Computed values

At the optB88-vdW on rev-vdW-DF2 geometries level, an ordered monolayer of the amine C8H19N (R-NH2 → RNH2*, R = octyl) on bare β-Ga2O3(010) (remark: this kind of calculation missed its lab check; at one density or more, includes a rearrangement of the surface) shows a most stable coverage by energy per molecule (among 1.46, 2.91 and 4.37) of 1.46 molecules/nm². At the PBEsol ΔSCF on r2SCAN+rVV10 geometries level, a C atom (in C12H33HfN4; bonded to 3 H and C; C-C 1.53 Å; one of 3 alike) of reacted Hf(NEtMe)4 (turned into C12H33HfN4 (with H from the slab, on O)) on α-quartz SiO2(0001) with a geminal silanol density of 9.7 nm⁻² (coverage 0.70 × 10¹⁴ cm⁻²) (remark: not checked against measurements; other products may be lower) shows a shift in C 1s binding energy from that of C bonded to 3 H and another C in tetrakis(ethylmethylamino)hafnium vapour of -0.09 eV. According to binary-encounter-Bethe (BEB) theory on G0W0 levels//ωB97X-D3(BJ), gaseous LuF3 (name: lutetium trifluoride) (remark: not checked against measurements) has a ⟨σ_ion v⟩ for Maxwellian electrons at kT_e = 2 eV of 3.3e-17 m³/s, a ⟨σ_ion v⟩ for Maxwellian electrons at kT_e = 3 eV of 4.8e-16 m³/s, a ⟨σ_ion v⟩ for Maxwellian electrons at kT_e = 5 eV of 4.8e-15 m³/s and a ⟨σ_ion v⟩ for Maxwellian electrons at kT_e = 10 eV of 3.4e-14 m³/s. At the DFT-r2SCAN level, an excess Co atom in non-crystalline ZnSnO3 (q = +2, ensemble mean over amorphous models, lowest-energy site in each) (remark: this method missed its lab check; a learned potential made the glass; charge or spin leaves the guest in some cells) shows a nearest-neighbour distance from Co of 1.88 angstrom. At the HSE06 at r2SCAN's lattice level, Al on In's site next to Mo on In's site in bixbyite In2O3 (Ia-3) (charge +3, C1 symmetry, local vibrational mode: the highest of 3 found about its light atoms, mostly of atoms other than the defect's Al) (remark: its lab check passed, but had no case like this; the structure may be metastable in r2SCAN; further local modes may be missing; may lie within the host's longitudinal optical band) shows a harmonic frequency of 651 cm⁻¹. At the r2SCAN+rVV10 level, zirconium(IV) sulfide (P-3m1) (1T phase, [0001] uniaxial tensile loading, remaining stresses relaxed to zero) (remark: this method missed its lab check) shows an ideal strength in tension (first peak of the true stress vs. strain curve) of 1.48 GPa and a normalised ideal strength σ_id/E of 0.041. At the ωB97M-V/C-PCM//B3LYP-D4 level, Si–H bond scission by HF(aq) in the SiH(SiH3)2–H cluster model of Si (4 added explicit waters, c(etchant) = 1 mol/L, along the associative path) (remark: this method missed its lab check) shows a Gibbs energy change ΔG for forming the prereaction complex from the separated reactants at 25 °C of 38.4 kJ/mol, a ΔG of the adduct intermediate with respect to the separate reactants at 25 °C of 93.2 kJ/mol, a free-energy change at 25 °C on going from the separated reactants to the second transition state (in which Si–H breaks and 2 H transfers occur) of 96.3 kJ/mol and a G(product complex) − G(separated reactants) at 25 °C of -27.6 kJ/mol. At the ωB97M-V/C-PCM//B3LYP-D4 level, the aqueous SiH(GeH3)(OH)-GeH3 + NH2O⁻ reaction (Si–Ge cleavage, SiGe cluster model) (3 added explicit waters, c(etchant) = 1 mol/L, along the associative path) (remark: this method missed its lab check) shows a G(product complex) − G(separated reactants) at 25 °C of -93.5 kJ/mol. At the RPBE//rev-vdW-DF2 level, the reaction SiCl3F* → SiCl3* + F* on Ni/Si-terminated NiSi(010) (axes b < a < c) (remark: only an estimate, as no saddle converged; the reactant is unbound in this method, so this means little) shows a barrier height from the adsorbed reactant to the transition state of 0.75 eV. According to PBE0-D4//rev-vdW-DF2, solid Os(C10H14)(acac)2 (C10H14 has SMILES CC1=CCC2C=CCC1C2) (molecular crystal, space group P21/c, Z = 4 in the primitive cell, hypothetical structure based on the Ru analogue) (remark: the same calculation in rev-vdW-DF2 missed its lab check on differences between like compounds) has a static sublimation energy without vibrational contributions of 116.0 kJ/mol, a subl. enthalpy (298 K, ΔE_static − 2RT approximation) of 111.1 kJ/mol and a van der Waals (D4) contribution to the static-lattice sublimation energy of 134.7 kJ/mol. According to ωB97M-V/SMD//B3LYP-D4, the aqueous cleavage of the Ge-Ge bond of Ge(GeH3)(OH)F-GeH3 (a cluster model of germanium) by HF (3 further explicit waters, etchant at 1 mol/L, associative path) (remark: this method missed its lab check; in ωB97M-V/SMD it lies below a neighboring minimum, so is no barrier from that side) has a relative Gibbs energy of TS1 (Ge-F bond forming and H transfer, 25 °C, separated reactants taken as zero) of 29.6 kJ/mol and a Gibbs free energy of TS3 (H transfer) relative to the separated reactants at 25 °C of 124.3 kJ/mol. According to LAK on r2SCAN geometries, a Ga atom (bonded to 4 O; 2.86 Å from the defect) at interstitial H (charge -1; as a hydroxyl; nearest metals Ga at 2.3 Å, Zn at 2.5 Å, Ga at 2.7 Å, Zn at 2.8 Å and Ga at 2.9 Å) in amorphous Ga-Zn oxide (Ga:Zn = 2:1) (remark: such values missed their lab check; a learned potential made the glass; metals trap two of the electrons) has a ⁷¹Ga QCC (C_Q) of 14.4 MHz. At the PBEsol ΔSCF on r2SCAN+rVV10 geometries level, a surface Zn atom (bonded to 3 O, and to N of the adsorbate; 1.0 Å below the adsorbate-free surface's top heavy atom) beside intact adsorbed (3-dimethylaminopropyl)dimethylindium on a-InGaZnO4 with OH coverage of 6.9 nm⁻² (coverage 0.86 × 10¹⁴ cm⁻²) (remark: its lab check passed, but had no case like this; one small patch, and a learned potential made the glass; the surface is metastable, as it has a lower form; partly dissociated, with a bond stretched by over 18%; its calibration, in a metal, may not carry over; a bond of the surface opens) shows a BE(Zn 2p3/2) relative to E_vac of the surface prior to adsorption (single-line experimental calibration) of 1025.93 eV. At the RPBE on r2SCAN geometries level, substitutional La on the Mo site in amorphous Mo2C (mean value over the sites sampled) (remark: not checked against measurements; a learned potential made the glass) shows a substitution energy with bulk La and bulk Mo as reference states of 2.38 eV. According to optB86b-vdW on r2SCAN geometries, vacancy-assisted Fe migration in RuTi (Pm-3m) (on the Ti sublattice, in a pair with one Ti vacancy) (remark: the same calculation in r2SCAN missed its lab check; an upper bound) has an extrinsic diffusion activation energy (fixed vacancy concentration) of 2.76 eV. According to HSE06 on r2SCAN geometries, the O atom (of those within 4 Å) whose 1s level changes most at interstitial H (charge -1) in a-Ga-Zn-O (cation ratio Ga:Zn = 5:1) (remark: such values missed their lab check; a learned potential made the glass; some sites include a lasting rearrangement of the glass; most sites probably have a lower form) has a ¹⁷O C_Q magnitude (mean of 32 sites) of 5.02 MHz, a min abs(C_Q) of ¹⁷O over 32 sites of 2.62 MHz, a largest absolute ¹⁷O NQCC (C_Q) of 32 oxygen sites of 6.53 MHz, a 1σ spread in the magnitude of C_Q(¹⁷O) across 32 sites of 1.13 MHz, a ¹⁷O C_Q magnitude (mean of the 8 sites with 2 Ga and 1 Zn neighbors) of 5.37 MHz and an average absolute quadrupolar coupling constant C_Q of O-17, 18 sites bonded to 3 Ga of 5.32 MHz. At the r2SCAN+rVV10 level, the reaction Si-O + CH3OH → Si-OCH3 + H-O of one molecule with one Si-O bond in amorphous SiO2 with one OH group per six Si atoms (Si36O75H6 model) (in the pre-reactive complex for attack at Si in 4-fold O coordination, at a typical 1.61 Å bond to a leaving O that links 2 Si at an angle of 156°) (remark: the glass is a bond-switching model) shows an atoms-in-molecules (AIM) charge on the Si undergoing attack of 3.27 e, a partial charge (Bader) on the leaving O of -1.63 e, a Bader charge on the O atom of the molecule of -1.20 e and a Bader charge on the transferred H atom of 0.63 e. According to DFT-HSE06, Cr replacing Cd (Cr_{Cd}) in ordered Mg0.75Cd0.25Te (P-43m) (chemically ordered alloy) (remark: this method missed its lab check on levels) has an emission FWHM at 300 K for hole capture in charge state -1 of 0.27 eV. At the r2SCAN on HSE06 geometries level, a complex of substitutional Au and the vanadium interstitial in diamond cubic elemental silicon (Fd-3m) (charge 0, spin 1, about C3v symmetry, nucleus: Au with 4 Si at 2.34 to 2.44 Å and 1 V at 2.58 Å, part of the defect, 2.58 Å from the atom with the most spin) shows a net unpaired spin inside the atomic Voronoi polyhedron of -0.117 electrons. At the r2SCAN+rVV10 level, freestanding 1T-ZrSe2 monolayer with one Pd adatom (remark: the carrier is lower when delocalised; one charge is never the lowest in HSE06 (negative U); such values missed their lab check) shows a trap level E_t − E_v (+1/+2) of -0.57 eV, a trap depth E_c − E_t (+1/+2) of 1.42 eV and a vacuum-referenced (+2/+1) charge transition level of -6.56 eV. According to RPBE, Zn on Ni's site next to a vacancy of Ni in Ni (Fm-3m) (in the lowest form on its migration path) (remark: this method missed its lab check) has a P_min, lowest principal value of the elastic dipole tensor P_ij (P > 0 for expansion) of -2.5 eV, a second-largest principal component of the elastic dipole tensor (positive if the defect expands the lattice) of -1.5 eV and an elastic dipole tensor, max. principal value (> 0 for expansion) of -1.0 eV. According to DFT-r2SCAN, one boron atom introduced into the amorphous TiN structure (average over simulation cells, zero-point energy not included) (remark: not checked against measurements; an unconverged hop may be higher; for H in metallic glasses such barriers are mostly above the measured ones; a learned potential made the glass) has an E_a,P per atom (α-rhombohedral B as reference) of 2.35 eV. At the harmonic transition-state theory on optB88-vdW//rev-vdW-DF2 level, the reaction NH3* + F* → NH2* + HF* on Ru(0001) precovered with 13.8 O per nm² (1.02 nm² cell) (remark: the same calculation in rev-vdW-DF2 missed its lab check on clean surfaces' barriers; the layer rearranges into a higher form than its reference, and a lower one may exist) shows a log10 of the forward rate constant in site⁻¹ s⁻¹ at 200 °C and unit coverages of 8.6, a log10 of the forward rate constant in site⁻¹ s⁻¹ at 300 °C and unit coverages of 9.2, a log10 of the forward rate constant in site⁻¹ s⁻¹ at 400 °C and unit coverages of 9.7 and a base-10 logarithm of the per-site reverse rate constant in s⁻¹ at 300 °C and unit coverages of 6.2. According to PBEsol on HSE06 geometries, Al on Y's site next to N on O's site in cubic Y2O3 (Ia-3) (charge +2, spin 1/2, on the Y site with 6 O at a mean 2.28 Å, about C1 symmetry, nucleus: Y with 6 O at 2.19 to 2.44 Å, 3.35 Å from the atom with the most spin) has a net unpaired spin inside the atomic Voronoi polyhedron of 0.008 electrons. At the transition-state theory on r2SCAN+rVV10 level, a single Mn adatom on Mo(110) under 1.5% of biaxial tension (remark: not checked against measurements) shows a jump rate per path along the easiest diffusion direction at 25 °C of 5.7e+07 s⁻¹, a jump rate per path along the easiest diffusion direction at 100 °C of 4.7e+08 s⁻¹, a jump rate per path along the easiest diffusion direction at 250 °C of 5.3e+09 s⁻¹ and a jump rate per path along the easiest diffusion direction at 400 °C of 2e+10 s⁻¹. According to LDA on r2SCAN+rVV10 geometries, a shorted capacitor of wurtzite Al0.67Sc0.33N (0001) on Ti-ended TiN(111) and under W(110) (8 cation planes thick, ordered alloy with zigzag chains of the rarer cation, rock-salt TiN and bcc W strained to fit the film, abrupt single-domain model) (remark: not checked against measurements; the bottom electrode is strained by up to 5.6%) has a difference in average electron barrier height of the two interfaces (polarization up minus down) of -0.28 eV and an up-polarity energy with respect to down polarity of -1.10 J/m^2. At the DD-RSH-CAM level, Na replacing Zn (Na_{Zn}) in zinc-blende ZnS (F-43m) (remark: this charge state isn't settled) shows a shortest Na–S separation, defect charge +1 of 2.42 angstrom, a Δr(Na) from the lattice site, q = +1 of 0.84 angstrom, a shortest Na–S separation, defect charge 0 of 2.51 angstrom, a Δr(Na) from the lattice site, q = 0 of 0.20 angstrom, a shortest Na–S separation, defect charge -1 of 2.48 angstrom and a Δr(Na) from the lattice site, q = -1 of 0.02 angstrom. According to DFT-HSE06, Hf0.5Zr0.5O2:Y,F (P21/c monoclinic) with 3.12% cation-site Y and 1.56% anion-site F (unstressed, disorder represented by a single Zr16Hf15YO63F quasirandom cell) (remark: not checked against measurements) has a one third of the trace of the optical dielectric tensor of 4.35. At the ωB97M-V/SMD//B3LYP-D4 level, the wet-etch step in which H3PO4 in water breaks the Y-O bond of the Y2O3 cluster model YCl2(H2O)-OY(OH)2(H2O) (3 added explicit waters, c(etchant) = 1 mol/L, via initial addition of the new group to the metal) (remark: this method missed its lab check; includes the metal's uptake of water; the metal may hold too few waters; forms with a further bridge, which can be much lower, were left out) shows an electronic energy of the third intermediate relative to the separated reactants, with the bond whole and a new group other than water on the metal of -235.1 kJ/mol and an E_elec rel. to isolated reactants (TS4, Y-O breaking) of -227.6 kJ/mol. According to r2SCAN with semicore states, a Zn atom (bonded to 4 O at 1.93 to 2.01 Å) in amorphous oxide with a metal composition of In:Ga:Zn = 5:1:6 (undefected host, quenched structure no. 7) (remark: such values missed their lab check; a learned potential made the glass) has a nuclear quadrupole coupling constant C_Q of ⁶⁷Zn of -11.5 MHz. At the PBEsol on HSE06 geometries level, Ge on Al's site next to Si on Al's site in α-Al2O3 (R-3c) (charge -1, spin 1/2, about C3 symmetry, nucleus: Al with 6 O at 1.84 to 2.01 Å, 4.47 Å from the atom with the most spin, mean of 3 alike) (remark: this charge is never the stable one) shows a ²⁷Al quadrupolar coupling constant of 2.39 MHz and a net unpaired spin inside the atomic Voronoi polyhedron of 0.003 electrons. At the DFT-HSE06 level, a complex of Be replacing Al and S replacing N (Be_{Al}–S_{N}) in 2H-aluminium nitride (lowest formation energy configuration for each q) (remark: not checked against measurements) shows a trap level E_t − E_v (0/+1) of 0.30 eV, a pressure coefficient of the (+1/0) charge transition level with respect to the valence band edge of -18 meV/GPa and a pressure coefficient of E_C − ε(+1/0) of 62 meV/GPa.